DFT results

| Crystal | Space group | System | Method | Remark | Result |
|---|---|---|---|---|---|
| zinc-blende GeSi | - | N_i center, ordered approximant, net defect charge +1 e, 1×10²⁶ defects/m³, e-ph scattering omitted | PBEsol (partly with r²SCAN force constants) + T-matrix and Boltzmann transport | the same calculation in r2SCAN missed its lab check on dopants that give free carriers; rough, as its electronic state depends on the k-points; the real, disordered material conducts heat much less well; rough, as an atom is too loosely held to be harmonic; the force constants are rough | lattice thermal conductivity at 300 K (with only the defect's force-constant change, as if it had no mass) 35.7 W/(m K) |
| ZnInGaO4 | R3m | Pb on Zn's site, ordered model, charge +2, no free-carrier scattering, 1e20 defects/cm³, averaged over directions | r²SCAN + T-matrix and Boltzmann transport | this method missed its lab check on dopants that give free carriers; the defect's scattering is probably a little low; the real, disordered material conducts heat much less well | lattice thermal conductivity at 300 K (free paths limited by boundaries to 20 nm) 4.66 W/(m K); lattice thermal conductivity at 300 K (free paths limited by boundaries to 100 nm) 7.21 W/(m K); lattice thermal conductivity at 300 K (free paths limited by boundaries to 1000 nm) 11.1 W/(m K) |